scalar-relativistic Hartree-Fock run on isolated neutral Ar–Pt diatomic system, lowest electronic state found, head-on collision, by centre-of-mass energy (remark: not checked against measurements; lacks spin-orbit coupling, which matters here) finished: distance of closest approach (at 1 eV) = 2.340 Å, distance of closest approach (at 3 eV) = 1.954 Å, distance of closest approach (at 10 eV) = 1.632 Å, distance of closest approach (at 30 eV) = 1.371 Å, distance of closest approach (at 100 eV) = 1.085 Å
scalar-relativistic LDA run on isolated neutral Se–Kr diatomic system, lowest electronic state found, head-on collision, by centre-of-mass energy (remark: not checked against measurements) finished: distance of closest approach (at 1 eV) = 2.102 Å, distance of closest approach (at 3 eV) = 1.898 Å, distance of closest approach (at 10 eV) = 1.648 Å, distance of closest approach (at 30 eV) = 1.398 Å, distance of closest approach (at 100 eV) = 1.107 Å, distance of closest approach (at 300 eV) = 0.844 Å
scalar-relativistic ωB97M-V run on isolated neutral F–Hg diatomic system, lowest electronic state found, head-on collision, by centre-of-mass energy (remark: not checked against measurements) finished: distance of closest approach (at 1 eV) = 1.633 Å, distance of closest approach (at 3 eV) = 1.548 Å, distance of closest approach (at 10 eV) = 1.392 Å, distance of closest approach (at 30 eV) = 1.202 Å, distance of closest approach (at 100 eV) = 0.957 Å, distance of closest approach (at 300 eV) = 0.732 Å
scalar-relativistic r²SCAN run on isolated neutral Nb–Te diatomic system, lowest electronic state found, head-on collision, by centre-of-mass energy (remark: not checked against measurements) finished: distance of closest approach (at 1000 eV) = 0.705 Å, distance of closest approach (at 3000 eV) = 0.503 Å
scalar-relativistic r²SCAN run on isolated neutral Co–La diatomic system, lowest electronic state found, head-on collision, by centre-of-mass energy (remark: not checked against measurements) finished: distance of closest approach (at 300 eV) = 0.851 Å, distance of closest approach (at 1000 eV) = 0.628 Å, distance of closest approach (at 3000 eV) = 0.4518 Å
scalar-relativistic ωB97M-V run on isolated neutral I–W diatomic system, lowest electronic state found, head-on collision, by centre-of-mass energy (remark: not checked against measurements; lacks spin-orbit coupling, which matters here) finished: distance of closest approach (at 1 eV) = 2.049 Å, distance of closest approach (at 3 eV) = 1.966 Å, distance of closest approach (at 10 eV) = 1.790 Å, distance of closest approach (at 30 eV) = 1.566 Å, distance of closest approach (at 100 eV) = 1.275 Å
scalar-relativistic CCSD(T) run on isolated neutral Si–Ir diatomic system, lowest electronic state found, head-on collision, by centre-of-mass energy (remark: not checked against measurements) finished: distance of closest approach (at 1000 eV) = 0.571 Å
scalar-relativistic MP2 run on isolated neutral Be–Sn diatomic system, lowest electronic state found, head-on collision, by centre-of-mass energy (remark: not checked against measurements) finished: distance of closest approach (at 1 eV) = 1.814 Å, distance of closest approach (at 3 eV) = 1.644 Å, distance of closest approach (at 10 eV) = 1.388 Å, distance of closest approach (at 30 eV) = 1.091 Å, distance of closest approach (at 100 eV) = 0.804 Å, distance of closest approach (at 300 eV) = 0.583 Å
scalar-relativistic LDA run on an isolated pair of neutral P and Ga atoms, lowest electronic state found, head-on collision, by centre-of-mass energy (remark: not checked against measurements) finished: distance of closest approach (at 1000 eV) = 0.483 Å, distance of closest approach (at 3000 eV) = 0.3216 Å
scalar-relativistic PBE0 run on isolated neutral O–La diatomic system, lowest electronic state found, head-on collision, by centre-of-mass energy (remark: not checked against measurements; the basis may hold a barely bound electron too tightly) finished: distance of closest approach (at 3000 eV) = 0.3123 Å
scalar-relativistic LDA run on an isolated pair of neutral Mn and Pb atoms, lowest electronic state found, head-on collision, by centre-of-mass energy (remark: not checked against measurements; lacks spin-orbit coupling, which matters here) finished: distance of closest approach (at 1 eV) = 1.923 Å, distance of closest approach (at 3 eV) = 1.835 Å, distance of closest approach (at 10 eV) = 1.653 Å, distance of closest approach (at 30 eV) = 1.428 Å, distance of closest approach (at 100 eV) = 1.148 Å
scalar-relativistic MP2 run on isolated neutral He–Ba diatomic system, lowest electronic state found, head-on collision, by centre-of-mass energy (remark: not checked against measurements) finished: distance of closest approach (at 1 eV) = 2.105 Å, distance of closest approach (at 3 eV) = 1.733 Å, distance of closest approach (at 10 eV) = 1.363 Å, distance of closest approach (at 30 eV) = 1.026 Å, distance of closest approach (at 100 eV) = 0.720 Å, distance of closest approach (at 300 eV) = 0.489 Å
scalar-relativistic MP2 run on isolated neutral Co–Au diatomic system, lowest electronic state found, head-on collision, by centre-of-mass energy (remark: not checked against measurements) finished: distance of closest approach (at 30 eV) = 1.366 Å, distance of closest approach (at 100 eV) = 1.102 Å
scalar-relativistic CCSD(T) run on an isolated pair of neutral Tc and Rh atoms, lowest electronic state found, head-on collision, by centre-of-mass energy (remark: not checked against measurements) finished: distance of closest approach (at 3000 eV) = 0.4878 Å
scalar-relativistic r²SCAN run on an isolated pair of neutral Ga and Pt atoms, lowest electronic state found, head-on collision, by centre-of-mass energy (remark: not checked against measurements) finished: distance of closest approach (at 300 eV) = 0.898 Å, distance of closest approach (at 1000 eV) = 0.668 Å, distance of closest approach (at 3000 eV) = 0.4944 Å
scalar-relativistic Hartree-Fock run on an isolated pair of neutral H and In atoms, lowest electronic state found, head-on collision, by centre-of-mass energy (remark: not checked against measurements) finished: distance of closest approach (at 1000 eV) = 0.1994 Å, distance of closest approach (at 3000 eV) = 0.1067 Å
scalar-relativistic Hartree-Fock run on an isolated pair of neutral F and Pt atoms, lowest electronic state found, head-on collision, by centre-of-mass energy (remark: not checked against measurements) finished: distance of closest approach (at 1000 eV) = 0.507 Å, distance of closest approach (at 3000 eV) = 0.3453 Å
scalar-relativistic Hartree-Fock run on isolated neutral Cs–Hg diatomic system, lowest electronic state found, head-on collision, by centre-of-mass energy (remark: not checked against measurements) finished: distance of closest approach (at 1 eV) = 3.003 Å, distance of closest approach (at 3 eV) = 2.528 Å, distance of closest approach (at 10 eV) = 2.028 Å, distance of closest approach (at 30 eV) = 1.658 Å, distance of closest approach (at 100 eV) = 1.320 Å, distance of closest approach (at 300 eV) = 1.054 Å
scalar-relativistic CCSD(T) run on an isolated pair of neutral V and Ir atoms, lowest electronic state found, head-on collision, by centre-of-mass energy (remark: not checked against measurements) finished: distance of closest approach (at 300 eV) = 0.847 Å, distance of closest approach (at 1000 eV) = 0.636 Å, distance of closest approach (at 3000 eV) = 0.4565 Å
scalar-relativistic r²SCAN run on an isolated pair of neutral Br and Mo atoms, lowest electronic state found, head-on collision, by centre-of-mass energy (remark: not checked against measurements) finished: distance of closest approach (at 1000 eV) = 0.633 Å, distance of closest approach (at 3000 eV) = 0.4562 Å
scalar-relativistic Hartree-Fock run on isolated neutral F–Ta diatomic system, lowest electronic state found, head-on collision, by centre-of-mass energy (remark: not checked against measurements; lacks spin-orbit coupling, which matters here) finished: distance of closest approach (at 1 eV) = 1.436 Å, distance of closest approach (at 3 eV) = 1.393 Å, distance of closest approach (at 10 eV) = 1.282 Å, distance of closest approach (at 30 eV) = 1.117 Å, distance of closest approach (at 100 eV) = 0.893 Å
scalar-relativistic CCSD(T) run on an isolated pair of neutral Zn and Ru atoms, lowest electronic state found, head-on collision, by centre-of-mass energy (remark: not checked against measurements) finished: distance of closest approach (at 1 eV) = 1.964 Å, distance of closest approach (at 3 eV) = 1.806 Å, distance of closest approach (at 10 eV) = 1.578 Å, distance of closest approach (at 30 eV) = 1.335 Å, distance of closest approach (at 100 eV) = 1.065 Å, distance of closest approach (at 300 eV) = 0.830 Å
scalar-relativistic Hartree-Fock run on isolated neutral Na–Mg diatomic system, lowest electronic state found, head-on collision, by centre-of-mass energy (remark: not checked against measurements) finished: distance of closest approach (at 1000 eV) = 0.3369 Å, distance of closest approach (at 3000 eV) = 0.204 Å
scalar-relativistic PBE0 run on isolated neutral Br–Sr diatomic system, lowest electronic state found, head-on collision, by centre-of-mass energy (remark: not checked against measurements) finished: distance of closest approach (at 1 eV) = 2.008 Å, distance of closest approach (at 3 eV) = 1.924 Å, distance of closest approach (at 10 eV) = 1.740 Å, distance of closest approach (at 30 eV) = 1.485 Å, distance of closest approach (at 100 eV) = 1.154 Å, distance of closest approach (at 300 eV) = 0.874 Å